First-principles data

Q: What does r2SCAN meta-GGA give for Ba3HfSn2O9 (space group P-3m1)?
A: The formation energy is -2.87 eV/atom.

Q: What does r2SCAN meta-GGA give for the potassium lithium zirconium oxide K$_2$Li$_{14}$Zr$_3$O$_{14}$ (space group Immm, no. 71)?
A: The highest polar LO phonon frequency is 760 cm⁻¹.

Q: What does PBEsol + SOC give for TaPt$_2$ intermetallic (space group Cmcm, no. 63)?
A: The free-carrier plasma frequency is 3.9 eV, the square root of the mean-square Fermi velocity is 0.50 ×10⁶ m/s, the density of states at the Fermi level for both spins is 0.37 per eV per atom, the EPC constant λ is 0.38, the transport e-ph coupling strength (λ$_{tr}$) is 0.35 and the median phonon energy weighted by α_tr²F(ω)/ω is 12 meV.

Task: estimate the HSE06 + SOC result for 1T-HfS$_2$ (space group P$\bar{3}$m1, no. 164).
Answer: intrinsic thermopower at 900 K -179 μV K⁻¹

Task: estimate the r2SCAN and HSE06 result for Nd$_4$FeOS$_6$ (space group P6$_3$mc, no. 186).
Answer: static relative permittivity 19.8

Q: What does r2SCAN meta-GGA give for CrO(SeO$_4$) (space group P$\bar{1}$, no. 2) (temp. 300 K)?
A: The cubic-to-harmonic force ratio in percent at classical thermal displacements is 16, the percentage contribution of four-phonon processes to the scattering of heat-carrying phonons is 21 and the wave-like tunneling share of κ$_L$ in percent is 9.

Q: What does r2SCAN meta-GGA give for the strontium rhodium arsenide SrRh$_4$As$_{12}$ (space group Im$\bar{3}$, no. 204)?
A: The median phonon energy weighted by contribution to the resistivity at 77 K is 16 meV.

Task: estimate the r2SCAN meta-GGA result for ThNi$_2$B$_2$C (space group I4/mmm, no. 139).
Answer: median phonon energy weighted by contribution to the resistivity at 77 K 12 meV

Task: estimate the r2SCAN+U result for the potassium iron fluoride K$_2$FeF$_4$ (space group I4/mmm, no. 139).
Answer: rms displacement of K along c at 298 K 0.110 Å, root-mean-square displacement of potassium perpendicular to the c axis at 298 K 0.152 Å, rms displacement of Fe along c at 298 K 0.101 Å, root-mean-square displacement of iron perpendicular to the c axis at 298 K 0.085 Å, rms displacement of F along c at 298 K 0.145 Å and root-mean-square displacement of fluorine perpendicular to the c axis at 298 K 0.161 Å

Task: estimate the r2SCAN + SOC result for holes in chalcopyrite CdSiAs2 (space group I-42d).
Answer: absolute Seebeck coefficient S(T = 300 K) at doping level N = 1e+18 cm⁻³ 352 μV K⁻¹, absolute Seebeck coefficient S(T = 300 K) at doping level N = 1e+19 cm⁻³ 188 μV K⁻¹, absolute Seebeck coefficient S(T = 300 K) at doping level N = 1e+20 cm⁻³ 106 μV K⁻¹ and absolute Seebeck coefficient S(T = 300 K) at doping level N = 1e+21 cm⁻³ 55 μV K⁻¹

Q: What does r2SCAN meta-GGA give for Li$_2$SeO$_4$·H$_2$O (space group P2$_1$, no. 4)?
A: The hull distance is 2 meV/atom, the cohesive energy per atom is 3.87 eV/atom and the density is 2.60 g/cc.
In the lab, Li2SeO4·H2O (P21) shows a density of 2.56 g/cm³ (monoclinic).

Task: estimate the r2SCAN+U result for the cesium nickel fluoride Cs$_4$Ni$_3$F$_{10}$ (space group Cmce, no. 64).
Answer: average vibrational frequency of the cesium atoms 68 cm⁻¹, average vibrational frequency of the nickel atoms 230 cm⁻¹ and average vibrational frequency of the fluorine atoms 256 cm⁻¹

Task: estimate the r2SCAN meta-GGA result for Ca$_2$La$_2$MgTi$_3$O$_{12}$ (space group P1, no. 1) (remark: signs depend on the cell's orientation).
Answer: d31 coefficient -2.0 pC/N, d32 coefficient 0.2 pC/N, d33 coefficient 2.9 pC/N, d34 coefficient 3.6 pC/N, d35 coefficient 9.1 pC/N and d36 coefficient 0.5 pC/N

Task: estimate the r2SCAN + SOC result for stannite Cu$_2$CdGeSe$_4$ (remark: The undoped crystal's own electrons and holes change the coefficient by 10 μV/K or more up to 10¹⁹ per cm³ at 300 K, up to 10¹⁹ at 600 K and up to 10²⁰ at 900 K, and the second set's often at heavier doping and lower temperature too. Those values, of which some even have their sign reversed, hang on the gap, and on giving electrons and holes the same relaxation time. r2SCAN usually makes a gap too narrow. HSE06 gives these bands a gap of 0.82 eV).
Answer: Seebeck coefficient at zero doping and 300 K with 1/τ(E) ∝ DOS(E) -129 μV K⁻¹, Seebeck coefficient at zero doping and 600 K with 1/τ(E) ∝ DOS(E) -65 μV K⁻¹ and Seebeck coefficient at zero doping and 900 K with 1/τ(E) ∝ DOS(E) -47 μV K⁻¹

Task: estimate the r2SCAN meta-GGA result for K2Cd2O3 (space group P21/c).
Answer: isochoric specific heat capacity (298 K) 0.444 kJ/(kg K)

Task: estimate the r2SCAN meta-GGA result for the magnesium palladium fluoride MgPdF$_6$ (space group R$\bar{3}$, no. 148).
Answer: isochoric specific heat capacity (298 K) 0.649 kJ/(kg K)

Task: estimate the r2SCAN meta-GGA result for BaSi$_2$As$_2$ (space group P4$_2$mc, no. 105).
Answer: Frohlich parameter (hole) 0.46 and electron Fröhlich coupling constant 0.76

Q: What does r2SCAN meta-GGA give for Cs$_2$LiCo(CN)$_6$ (space group Fm$\bar{3}$m, no. 225) (remark: has imaginary modes)?
A: The high-frequency dielectric constant is 2.64, the RI is 1.62, the double refraction is 0.000, the R (below E$_g$) is 0.057, the electronic part of the polarisability (α$_{el}$) is 24.1 Å³ per formula unit and the highest polar LO phonon frequency is 2193 cm⁻¹.

Q: What does r2SCAN meta-GGA give for NiAs-type TiSb?
A: The orientation-averaged linear CTE (1000 K) is 9.9 10⁻⁶/K.

Task: estimate the r2SCAN + SOC result for electron transport in Hg$_4$Te$_2$SeS (space group I$\bar{4}$2m, no. 121) (remark: The undoped crystal's own electrons and holes change the coefficient by 10 μV/K or more up to 10¹⁸ per cm³ at 300 K, up to 10¹⁹ at 600 K and up to 10¹⁹ at 900 K, and the second set's often at heavier doping and lower temperature too. Those values hang on the gap, and on giving electrons and holes the same relaxation time. r2SCAN usually makes a gap too narrow. HSE06 gives these bands no gap).
Answer: maximum power factor per unit relaxation time (PF/τ) for Seebeck magnitudes ≥ 100 μV/K at 300 K 1.4 ×10¹⁰ W/(m K² s)

Q: What does r2SCAN + SOC give for beta′-As$_2$Te$_3$ (remark: The undoped crystal's own electrons and holes change the coefficient by 10 μV/K or more up to 10¹⁹ per cm³ at 600 K and up to 10²⁰ at 900 K, and the second set's often at heavier doping and lower temperature too. Those values, of which some even have their sign reversed, hang on the gap, and on giving electrons and holes the same relaxation time. r2SCAN usually makes a gap too narrow. In the DFT code and without spin-orbit coupling, HSE06 gives these bands a gap of 0.62 eV)?
A: The thermoelectric power of the undoped crystal along its lowest-resistivity direction at 300 K is -89 μV K⁻¹, the thermoelectric power of the undoped crystal along its lowest-resistivity direction at 600 K is -35 μV K⁻¹, the thermoelectric power of the undoped crystal along its lowest-resistivity direction at 900 K is -9 μV K⁻¹, the undoped Seebeck coefficient along the second-best conducting direction at 300 K is -306 μV K⁻¹, the undoped Seebeck coefficient along the second-best conducting direction at 600 K is -136 μV K⁻¹ and the undoped Seebeck coefficient along the second-best conducting direction at 900 K is -74 μV K⁻¹.

Q: What does r2SCAN meta-GGA give for HoVO4 (space group I41/a) (at 300 K)?
A: The a-axis lattice thermal conductivity is 7.1 W/(m·K), the lattice thermal conductivity κ$_l$ in the b direction is 7.1 W/(m·K) and the κ$_{ph}$ ∥ c is 5.8 W/(m·K).

Q: What does r2SCAN meta-GGA give for Li$_2$B$_4$O$_7$ (space group I4$_1$cd, no. 110) (temp. 300 K)?
A: The cubic-to-harmonic force ratio in percent at classical thermal displacements is 11, the percentage contribution of four-phonon processes to the scattering of heat-carrying phonons is 11 and the wave-like tunneling share of κ$_L$ in percent is 26.

Q: What does r2SCAN meta-GGA give for ordered Sc$_{0.25}$Al$_{0.75}$N (space group Cm, no. 8)?
A: The dimensionless Fröhlich coupling strength for electrons is 0.692, the polaron binding energy E$_{pol}$ (electron) is 72 meV, the electron-polaron mass m$_{pol}$ is 0.38 mₑ and the effective LO phonon energy ħω_LO is 104 meV.